GGA-PBEsol predicts that Ag₂ZnSiTe₄ (I-4) (at the lattice parameters of Ag₂ZnTiTe₄) has a lowest ω_opt(Γ) (< 0 if imaginary) of 32.84 1/cm. N12 predicts that Nb₈AsP₇ (Cmm2) has a DOS within ~0.4 eV of EF of 0.234 states/eV per atom. PET-MAD-S 1.6+D3(BJ) (machine-learned potential) predicts that Ba2PtSe (P4/mmm) has a formation energy per atom of -1.53 eV atom⁻¹. LDA (VWN) predicts that Cs₂MgH₄ (I4/mmm) ((100) in-plane biaxial strain of -1.2%) has a theoretical minimum direct band gap of 2.901 eV. r2SCANh+SOC predicts that pyrite-type cadmium peroxide ((110) in-plane biaxial strain of -3.6%) has a theoretical minimum direct band gap of 2.892 eV, a strain energy Es of 17.17 meV/atom and a mean biaxial stress (tension positive) of -6.122 GPa. PBEsol+SOC predicts that HfPdIn2 (P4/mmm) has a formation energy per atom of -0.40 eV atom⁻¹. r²SCAN gives Ta₂Ge (I4/mmm) (at the lattice parameters of Ta₂Sn) (remark: without LO-TO splitting) a highest optical phonon frequency at Γ of 149 1/cm. HSE06+D3(BJ) gives GeSnS₃Se (Pm) a theoretical minimum direct band gap of 1.291 eV and a hole conductivity effective mass (directional harmonic mean) of 0.508 m_0.